DFT results

## Sr4Cu2O7 (P21/c), holes
r2SCAN with spin–orbit coupling results
remark: The undoped crystal's own electrons and holes change the coefficient by 10 μV/K or more up to 10¹⁹ per cm³ at 900 K, and the second set's often at heavier doping and lower temperature too. Those values hang on the gap, and on giving electrons and holes the same relaxation time. r2SCAN usually makes a gap too narrow
(S²σ/τ)_max at room temperature: 7.5 ×10¹⁰ W/(m K² s)
(S²σ/τ)_max at T = 600 K: 11 ×10¹⁰ W/(m K² s)
(S²σ/τ)_max at T = 900 K: 13 ×10¹⁰ W/(m K² s)

## FeGa2Ir2MgTi2 (P-4m2, tetragonal)
r2SCAN with spin–orbit coupling results
orbital moment of Fe for c-axis magnetisation: 0.075 μB
Fe orbital moment for magnetization along the a axis: 0.069 μB

## interface of In0.0625Al0.3125Ga0.625N with GaN, pseudomorphic on GaN(10−10)
HSE06 with spin–orbit coupling results
remark: the electron barrier from the first layer into the second missed its lab check
conduction band discontinuity ΔEc (positive if higher in the second layer): -0.130 eV

## TlFe2SnCl8 (P1)
r2SCAN+U+rVV10 results
hole effective mass at 7° from the c axis: 5.4 m_0
hole effective mass mh* at 13° from the b* axis: 10 m_0
effective mass of holes at 20° to the a-axis: 34 m_0

## Y3Al5O12(110)/TiPtSn(110)
r2SCAN+rVV10 results
interfacial dipole energy: -1.15 eV

## Mg2Sr3 (R-3c, rhombohedral)
DFT (r2SCAN) results
unscreened plasma frequency: 2.72 eV
root mean square (RMS) electron velocity on the Fermi surface: 3.83 ×10⁵ m/s
product of resistivity and mean free path: 29.5 ×10⁻¹⁶ Ω m²
minimum plasma frequency: 2.22 eV
maximum Drude plasma frequency: 3.52 eV
resistivity × MFP along the best axis: 20.0 ×10⁻¹⁶ Ω m²

## Y2(CO3)3 (I213), interstitial O
DD-RSH-CAM results
(−/0) acceptor level above the valence band: 5.71 eV
(−/0) acceptor level below the conduction band: 4.75 eV

## Ir3NbY2 (P63/mmc, hexagonal), 193Ir Mössbauer spectrum
DFT (r2SCAN) results
Ir Mössbauer ΔEQ: 2.80 mm/s
zz component of the Ir electric-field-gradient tensor in its principal axis system: 17.1 ×10²¹ V/m²
ηQ(Ir): 0.62